Relaxed structures from a DFT study of an Al vacancy near the interface of pseudomorphic Al0.5Ga0.5N on GaN(0001)

They can include metastable forms and reference structures, such as a clean host or a free molecule. Learned potentials proposed many of the starting structures, and made any amorphous part.

A periodic cell (Al79Ga240N320, charge -2, net moment 1 μB), relaxed in HSE06:
639
Lattice="12.7344 11.0283 0 -12.7344 11.0283 0 0 0 25.6158" pbc="T T T"
N 6.361 7.35 0.634
N 0.001 1.839 0.729
N -4.779 4.595 0.684
N -1.591 4.597 0.73
N 1.587 4.592 0.688
N 4.774 4.585 0.741
N -6.371 7.35 0.685
N -3.185 7.352 0.731
N -0.007 7.351 0.688
N 3.174 7.357 0.741
N -11.141 10.109 0.729
N -7.962 10.105 0.686
N -4.775 10.107 0.731
N -1.597 10.106 0.687
N 1.587 10.113 0.732
N 4.764 10.114 0.685
N 7.964 10.115 0.725
N 11.142 10.11 0.682
N -9.555 12.861 0.687
N -6.367 12.861 0.732
N -3.187 12.861 0.686
N -0.001 12.868 0.73
N 3.177 12.869 0.685
N 6.368 12.87 0.726
N 9.548 12.868 0.682
N -4.778 15.612 0.686
N -1.591 15.624 0.727
N 1.588 15.623 0.684
N 4.776 15.626 0.729
N -3.177 18.384 0.726
N -0.002 18.379 0.683
N 3.185 18.381 0.73
Ga -3.19 3.672 1.332
Ga 0.003 3.678 1.348
Ga 3.176 3.671 1.337
Ga -4.782 6.429 1.335
Ga -1.589 6.435 1.349
Ga 1.584 6.43 1.337
Ga 4.788 6.441 1.318
Ga -9.548 9.192 1.348
Ga -6.374 9.186 1.335
Ga -3.18 9.192 1.349
Ga -0.006 9.187 1.335
Ga 3.186 9.196 1.346
Ga 6.361 9.176 1.296
Ga 9.552 9.192 1.337
Ga -11.14 11.948 1.347
Ga -7.965 11.943 1.335
Ga -4.771 11.949 1.347
Ga -1.598 11.944 1.333
Ga 4.769 11.944 1.329
Ga 7.962 11.947 1.34
Ga 11.135 11.943 1.33
Ga 1.595 11.952 1.346
Ga -6.362 14.705 1.346
Ga -3.191 14.702 1.329
Ga 0.001 14.709 1.345
Ga 3.176 14.702 1.332
Ga 6.37 14.705 1.345
Ga -4.792 17.464 1.297
Ga -1.592 17.465 1.341
Ga 1.584 17.459 1.332
Ga 4.778 17.463 1.348
Ga -0.008 20.215 1.33
N -3.187 3.676 3.296
N -0.001 3.676 3.306
N 3.178 3.673 3.3
N -4.779 6.432 3.298
N -1.593 6.434 3.307
N 1.586 6.43 3.3
N 4.776 6.434 3.291
N -9.55 9.191 3.306
N -6.371 9.188 3.299
N -3.184 9.19 3.307
N -0.004 9.189 3.299
N 3.182 9.193 3.306
N 6.363 9.188 3.278
N 9.552 9.192 3.3
N -11.143 11.947 3.306
N -7.963 11.944 3.299
N -4.775 11.946 3.306
N -1.595 11.945 3.297
N 1.592 11.949 3.305
N 4.772 11.949 3.295
N 11.139 11.947 3.295
N 7.959 11.95 3.301
N -6.366 14.702 3.306
N -3.185 14.702 3.295
N 0.001 14.705 3.304
N 3.18 14.704 3.296
N 6.368 14.707 3.304
N -4.78 17.46 3.278
N -1.59 17.462 3.302
N 1.589 17.461 3.296
N 4.776 17.463 3.306
N -0.003 20.217 3.295
Ga -0.004 1.836 3.929
Ga -4.776 4.595 3.933
Ga -1.595 4.594 3.931
Ga 1.591 4.595 3.935
Ga 4.774 4.598 3.921
Ga -6.368 7.352 3.935
Ga -3.186 7.351 3.932
Ga -0.001 7.352 3.935
Ga 3.185 7.351 3.921
Ga 6.367 7.353 3.916
Ga -11.146 10.108 3.93
Ga -7.96 10.109 3.935
Ga -4.778 10.108 3.932
Ga -1.592 10.11 3.935
Ga 1.59 10.109 3.929
Ga 4.779 10.108 3.922
Ga 7.953 10.106 3.916
Ga 11.14 10.109 3.929
Ga -9.552 12.866 3.934
Ga -6.369 12.866 3.93
Ga -3.184 12.868 3.932
Ga -0.002 12.866 3.929
Ga 3.184 12.867 3.931
Ga 6.365 12.865 3.926
Ga 9.549 12.866 3.93
Ga -4.776 15.628 3.922
Ga -1.595 15.623 3.926
Ga 1.591 15.624 3.932
Ga 4.773 15.622 3.93
Ga -3.19 18.379 3.916
Ga -0.002 18.381 3.93
Ga 3.181 18.379 3.93
N -0.002 1.838 5.89
N -4.776 4.596 5.893
N -1.594 4.595 5.892
N 1.59 4.595 5.894
N 4.773 4.595 5.885
N -6.368 7.352 5.894
N -3.186 7.352 5.893
N -0.002 7.352 5.894
N 3.182 7.351 5.885
N 6.366 7.353 5.881
N -11.144 10.109 5.891
N -7.96 10.108 5.894
N -4.777 10.108 5.892
N -1.594 10.109 5.894
N 1.589 10.11 5.89
N 4.775 10.11 5.885
N 7.957 10.109 5.881
N 11.142 10.11 5.889
N -9.552 12.865 5.893
N -6.369 12.865 5.891
N -3.185 12.866 5.892
N -0.002 12.866 5.89
N 3.182 12.867 5.891
N 6.366 12.867 5.888
N 9.55 12.867 5.89
N -4.776 15.624 5.885
N -1.593 15.623 5.888
N 1.591 15.624 5.892
N 4.774 15.624 5.891
N -3.186 18.38 5.881
N -0.001 18.381 5.89
N 3.182 18.38 5.891
Ga -3.185 3.675 6.525
Ga -0.002 3.675 6.525
Ga 3.184 3.677 6.522
Ga -4.776 6.433 6.527
Ga -1.593 6.432 6.526
Ga 1.592 6.434 6.522
Ga 4.775 6.434 6.516
Ga -9.553 9.19 6.525
Ga -6.368 9.19 6.527
Ga -3.185 9.19 6.526
Ga -0.001 9.191 6.525
Ga 3.184 9.19 6.518
Ga 6.367 9.19 6.515
Ga 9.547 9.189 6.516
Ga -11.145 11.947 6.524
Ga -7.96 11.947 6.525
Ga -4.777 11.947 6.524
Ga -1.593 11.948 6.524
Ga 1.59 11.948 6.523
Ga 4.775 11.946 6.52
Ga 7.957 11.945 6.519
Ga 11.141 11.947 6.522
Ga -6.369 14.706 6.518
Ga -3.186 14.706 6.52
Ga -0.002 14.705 6.523
Ga 3.182 14.704 6.524
Ga 6.365 14.703 6.524
Ga -4.777 17.463 6.515
Ga -1.595 17.462 6.519
Ga 1.59 17.461 6.524
Ga 4.773 17.461 6.526
Ga -0.002 20.218 6.522
N -3.185 3.677 8.482
N -0.002 3.676 8.484
N 3.183 3.676 8.48
N -4.776 6.433 8.484
N -1.593 6.433 8.485
N 1.591 6.434 8.48
N 4.774 6.433 8.476
N -9.552 9.19 8.485
N -6.368 9.19 8.484
N -3.185 9.19 8.486
N -0.002 9.191 8.481
N 3.182 9.19 8.479
N 6.366 9.191 8.472
N 9.55 9.191 8.476
N -11.144 11.947 8.484
N -7.96 11.947 8.482
N -4.776 11.946 8.483
N -1.592 11.947 8.481
N 1.59 11.948 8.482
N 4.774 11.948 8.477
N 7.958 11.948 8.478
N 11.142 11.948 8.479
N -6.369 14.704 8.479
N -3.184 14.704 8.477
N -0.001 14.704 8.482
N 3.183 14.705 8.481
N 6.366 14.705 8.483
N -4.776 17.462 8.472
N -1.593 17.462 8.478
N 1.591 17.461 8.481
N 4.774 17.461 8.485
N 0 20.219 8.479
Ga -0.003 1.837 9.12
Ga -4.776 4.595 9.118
Ga -1.594 4.594 9.12
Ga 1.592 4.596 9.115
Ga 4.774 4.596 9.115
Ga -6.368 7.352 9.119
Ga -3.186 7.351 9.121
Ga 0.001 7.353 9.116
Ga 3.183 7.352 9.115
Ga 6.368 7.354 9.11
Ga -11.146 10.108 9.12
Ga -7.959 10.11 9.118
Ga -4.778 10.109 9.121
Ga -1.591 10.111 9.118
Ga 1.59 10.109 9.116
Ga 4.777 10.11 9.111
Ga 7.956 10.108 9.113
Ga 11.142 10.11 9.112
Ga -9.551 12.867 9.116
Ga -6.369 12.866 9.116
Ga -3.184 12.868 9.115
Ga -0.002 12.866 9.119
Ga 3.184 12.867 9.115
Ga 6.365 12.865 9.116
Ga 9.55 12.866 9.115
Ga -4.775 15.626 9.111
Ga -1.595 15.624 9.116
Ga 1.591 15.624 9.117
Ga 4.773 15.622 9.12
Ga -3.187 18.38 9.113
Ga -0.001 18.381 9.114
Ga 3.181 18.379 9.12
N -0.003 1.837 11.078
N -4.774 4.596 11.073
N -1.595 4.594 11.079
N 1.593 4.596 11.069
N 4.772 4.595 11.073
N -6.366 7.353 11.074
N -3.187 7.35 11.08
N 0.001 7.354 11.071
N 3.181 7.351 11.073
N 6.369 7.354 11.062
N -11.146 10.108 11.077
N -7.958 10.11 11.073
N -4.779 10.107 11.079
N -1.591 10.111 11.073
N 1.587 10.109 11.073
N 4.777 10.112 11.064
N 7.956 10.109 11.068
N 11.145 10.112 11.065
N -9.549 12.867 11.071
N -6.37 12.863 11.073
N -3.182 12.867 11.069
N -0.004 12.866 11.077
N 3.184 12.868 11.069
N 6.364 12.866 11.072
N 9.553 12.868 11.069
N -4.773 15.625 11.064
N -1.595 15.622 11.072
N 1.593 15.625 11.072
N 4.772 15.622 11.079
N -3.186 18.379 11.068
N 0.002 18.382 11.068
N 3.18 18.379 11.079
Ga -3.187 3.673 11.72
Ga 0.002 3.677 11.709
Ga 3.181 3.676 11.716
Ga -4.778 6.43 11.72
Ga -1.59 6.434 11.709
Ga 1.59 6.432 11.716
Ga 4.781 6.437 11.706
Ga -9.551 9.191 11.709
Ga -6.37 9.189 11.72
Ga -3.182 9.192 11.709
Ga -0.002 9.19 11.719
Ga 3.186 9.193 11.701
Ga 6.366 9.189 11.716
Ga 9.551 9.192 11.702
Ga -11.142 11.948 11.708
Ga -7.961 11.947 11.719
Ga -4.774 11.95 11.707
Ga -1.595 11.947 11.72
Ga 1.593 11.949 11.708
Ga 4.773 11.946 11.717
Ga 7.959 11.947 11.706
Ga 11.139 11.945 11.718
Ga -6.364 14.706 11.7
Ga -3.187 14.705 11.716
Ga -0.001 14.707 11.709
Ga 3.179 14.702 11.72
Ga 6.368 14.703 11.71
Ga -4.778 17.462 11.716
Ga -1.593 17.463 11.706
Ga 1.587 17.46 11.719
Ga 4.776 17.461 11.71
Ga -0.005 20.217 11.717
N 3.211 9.211 13.646
N 9.585 9.211 13.643
N -6.336 14.719 13.646
N -3.213 3.66 13.683
N 0.033 3.695 13.661
N 3.152 3.658 13.678
N -4.806 6.415 13.685
N 1.56 6.415 13.678
N -1.561 6.451 13.661
N 4.81 6.454 13.657
N -9.52 9.208 13.66
N -6.397 9.172 13.685
N -3.153 9.208 13.661
N -0.03 9.173 13.682
N 6.338 9.175 13.671
N -7.989 11.93 13.683
N -1.622 11.93 13.683
N 4.744 11.933 13.675
N 11.113 11.932 13.68
N -11.111 11.965 13.66
N -4.744 11.964 13.658
N 1.621 11.967 13.658
N 7.989 11.969 13.652
N -3.212 14.686 13.675
N 0.029 14.724 13.659
N 3.152 14.688 13.683
N 6.397 14.722 13.661
N -4.804 17.445 13.671
N 1.561 17.445 13.682
N -1.56 17.479 13.651
N 4.806 17.479 13.661
N -0.03 20.202 13.68
Ga 0.002 1.839 14.284
Al -4.777 4.592 14.271
Ga -1.588 4.596 14.284
Al 1.594 4.596 14.27
Ga 4.783 4.595 14.272
Al -6.369 7.35 14.27
Ga -3.18 7.353 14.283
Al 0.001 7.353 14.269
Ga 3.187 7.36 14.272
Al 6.377 7.359 14.28
Ga -11.142 10.11 14.284
Al -7.961 10.109 14.269
Ga -4.772 10.112 14.283
Al -1.592 10.11 14.27
Ga 1.598 10.113 14.284
Al 4.776 10.109 14.268
Ga 7.964 10.11 14.286
Al 11.138 10.108 14.269
Al -9.551 12.867 14.269
Ga -6.363 12.872 14.283
Al -3.185 12.87 14.271
Ga 0.002 12.87 14.284
Al 3.184 12.865 14.271
Ga 6.37 12.862 14.288
Al 9.547 12.863 14.27
Al -4.777 15.626 14.268
Ga -1.595 15.629 14.288
Al 1.587 15.623 14.271
Ga 4.777 15.622 14.285
Ga -3.182 18.386 14.286
Al -0.006 18.38 14.27
Ga 3.184 18.381 14.284
N 4.726 10.097 16.141
N -4.813 15.589 16.14
N 0.033 1.858 16.239
N -4.807 4.576 16.164
N -1.559 4.614 16.239
N 1.565 4.58 16.165
N 4.809 4.605 16.22
N -6.399 7.332 16.163
N -0.031 7.334 16.162
N 6.343 7.34 16.164
N -3.154 7.367 16.239
N 3.209 7.377 16.22
N -11.111 10.127 16.238
N -7.99 10.089 16.163
N -4.746 10.122 16.238
N -1.625 10.088 16.163
N 1.615 10.13 16.237
N 8.005 10.133 16.215
N 11.118 10.097 16.159
N -9.581 12.848 16.163
N -3.216 12.843 16.161
N -6.338 12.877 16.237
N 0.025 12.886 16.238
N 3.147 12.853 16.161
N 6.395 12.881 16.239
N 9.522 12.852 16.16
N -1.568 15.643 16.239
N 1.556 15.608 16.163
N 4.804 15.64 16.239
N -3.143 18.411 16.215
N -0.03 18.365 16.159
N 3.214 18.397 16.238
Ga -3.191 3.667 16.813
Al 0.012 3.682 16.807
Ga 3.185 3.675 16.814
Ga -4.784 6.424 16.81
Al -1.583 6.437 16.805
Ga 1.592 6.435 16.814
Al 4.799 6.448 16.751
Al -9.546 9.193 16.806
Ga -6.376 9.184 16.81
Al -3.177 9.192 16.806
Ga -0.007 9.187 16.811
Al 3.197 9.202 16.804
Al 9.552 9.193 16.808
Ga -7.966 11.943 16.811
Ga -1.604 11.944 16.811
Ga 4.765 11.928 16.825
Al 7.965 11.939 16.819
Ga 11.132 11.942 16.812
Al -11.135 11.951 16.805
Al -4.767 11.951 16.806
Al 1.596 11.956 16.807
Al -6.352 14.712 16.804
Ga -3.207 14.708 16.824
Al -0.003 14.713 16.809
Ga 3.17 14.698 16.812
Al 6.372 14.7 16.809
Al -1.598 17.473 16.819
Ga 1.577 17.46 16.812
Al 4.78 17.463 16.806
Ga -0.014 20.213 16.811
Ga 6.361 9.19 16.874
Ga -4.78 17.458 16.874
N 4.542 6.298 18.612
N 0.04 3.699 18.701
N -1.559 6.457 18.699
N -9.514 9.211 18.699
N -3.149 9.205 18.7
N 3.206 9.226 18.698
N 9.594 9.218 18.694
N 6.318 9.429 18.709
N -11.106 11.964 18.698
N -4.739 11.951 18.7
N 1.616 11.977 18.7
N 8.02 12.011 18.7
N -6.326 14.705 18.698
N 0.035 14.725 18.701
N 6.401 14.732 18.7
N -4.597 17.301 18.709
N -1.511 17.485 18.7
N 4.813 17.483 18.699
N 3.15 3.64 18.771
N -3.204 3.674 18.77
N -4.807 6.416 18.768
N 1.545 6.419 18.771
N -6.399 9.168 18.768
N -0.032 9.171 18.77
N -7.988 11.923 18.77
N -1.616 11.91 18.769
N 11.12 11.937 18.77
N 4.706 11.987 18.773
N -3.188 14.626 18.773
N 3.141 14.708 18.769
N 1.573 17.452 18.769
N -0.025 20.207 18.769
Ga 0.011 1.843 19.338
Al -4.781 4.589 19.336
Ga -1.577 4.605 19.339
Al 1.595 4.595 19.339
Al -6.372 7.346 19.337
Ga -3.176 7.354 19.338
Al -0.01 7.351 19.34
Ga -11.136 10.113 19.338
Al -7.964 10.104 19.338
Ga -4.767 10.108 19.339
Al -1.594 10.098 19.339
Ga 1.601 10.125 19.34
Al 4.786 10.134 19.334
Ga 7.938 10.099 19.326
Al 11.126 10.103 19.335
Al -3.179 12.84 19.343
Al -9.556 12.854 19.339
Ga -6.35 12.867 19.34
Ga 0.001 12.877 19.338
Al 3.162 12.887 19.342
Ga 6.377 12.857 19.327
Al 9.551 12.873 19.339
Al -4.751 15.622 19.334
Ga -1.599 15.64 19.327
Al 1.577 15.631 19.337
Ga 4.783 15.626 19.336
Ga -3.207 18.37 19.326
Al 0 18.381 19.339
Ga 3.196 18.386 19.338
Ga 4.809 4.554 19.375
Ga 3.166 7.404 19.375
N -4.81 4.577 21.231
N 1.558 4.575 21.234
N -6.402 7.331 21.231
N -0.041 7.332 21.233
N -7.993 10.086 21.232
N -1.628 10.083 21.233
N 4.721 10.109 21.236
N 11.111 10.094 21.232
N -9.587 12.839 21.233
N -3.216 12.83 21.238
N 3.137 12.859 21.237
N 9.522 12.856 21.234
N -4.805 15.578 21.236
N 1.553 15.609 21.232
N -0.027 18.364 21.235
N 0.034 1.857 21.301
N -1.559 4.616 21.302
N 4.802 4.596 21.317
N -3.155 7.368 21.301
N 3.198 7.375 21.317
N -11.11 10.126 21.301
N -4.746 10.121 21.302
N 1.616 10.131 21.305
N 7.998 10.139 21.3
N -6.337 12.876 21.305
N 0.025 12.885 21.302
N 6.396 12.889 21.297
N -1.562 15.64 21.298
N 4.804 15.644 21.3
N -3.142 18.403 21.3
N 3.217 18.399 21.302
N 6.312 7.322 21.514
Ga 6.355 9.156 21.812
Ga -4.812 17.47 21.813
Ga -3.192 3.671 21.866
Al 0.007 3.679 21.868
Ga 3.175 3.667 21.873
Ga -4.786 6.425 21.866
Al -1.587 6.437 21.87
Ga 1.58 6.429 21.873
Al 4.79 6.442 21.889
Al -9.547 9.193 21.868
Ga -6.378 9.183 21.867
Al -3.178 9.191 21.87
Ga -0.007 9.185 21.868
Al 3.197 9.201 21.875
Al 9.544 9.188 21.856
Al -11.138 11.948 21.869
Ga -7.967 11.941 21.867
Al -4.769 11.947 21.871
Ga -1.601 11.938 21.869
Ga 4.763 11.942 21.861
Al 7.963 11.943 21.857
Ga 11.131 11.94 21.863
Al 1.594 11.954 21.869
Al -6.353 14.711 21.875
Ga -3.197 14.699 21.861
Al -0.002 14.712 21.864
Ga 3.169 14.704 21.867
Al 6.371 14.703 21.863
Al -1.596 17.47 21.858
Ga 1.579 17.46 21.867
Al 4.78 17.464 21.868
Ga -0.016 20.214 21.864
N 3.138 3.643 23.833
N -3.218 3.662 23.828
N 0.032 3.695 23.766
N -4.812 6.415 23.828
N 1.541 6.41 23.833
N 4.754 6.421 23.804
N -1.563 6.454 23.767
N -9.516 9.21 23.766
N -6.402 9.169 23.828
N -3.15 9.209 23.767
N -0.037 9.169 23.831
N 3.212 9.212 23.774
N 6.329 9.213 23.837
N 9.587 9.213 23.762
N -7.995 11.924 23.83
N -1.624 11.922 23.831
N 4.735 11.941 23.828
N 11.109 11.93 23.827
N -11.11 11.963 23.766
N -4.741 11.962 23.768
N 1.623 11.97 23.768
N 7.996 11.98 23.761
N -6.335 14.718 23.774
N -3.211 14.673 23.829
N 0.036 14.724 23.764
N 3.147 14.691 23.829
N 6.401 14.729 23.763
N -4.776 17.418 23.837
N 1.561 17.444 23.829
N -1.547 17.48 23.762
N 4.811 17.483 23.765
N -0.034 20.2 23.828
Al 6.361 7.35 24.277
Ga 0.002 1.839 24.388
Al -4.781 4.593 24.397
Ga -1.588 4.598 24.39
Al 1.585 4.591 24.401
Ga 4.771 4.589 24.4
Al -6.372 7.35 24.4
Al -0.009 7.349 24.402
Ga -3.181 7.354 24.392
Ga 3.176 7.353 24.4
Ga -11.141 10.109 24.389
Al -7.964 10.106 24.4
Ga -4.771 10.111 24.392
Al -1.595 10.105 24.401
Ga 1.598 10.113 24.391
Al 4.777 10.113 24.393
Ga 7.955 10.113 24.374
Al 11.132 10.105 24.393
Al -9.558 12.859 24.401
Ga -6.363 12.87 24.391
Al -3.186 12.862 24.398
Ga 0.004 12.871 24.389
Al 3.178 12.868 24.397
Ga 6.372 12.868 24.382
Al 9.545 12.865 24.394
Al -4.772 15.624 24.393
Ga -1.59 15.629 24.382
Al 1.585 15.623 24.398
Ga 4.78 15.626 24.388
Ga -3.184 18.377 24.374
Al -0.006 18.378 24.395
Ga 3.188 18.383 24.39
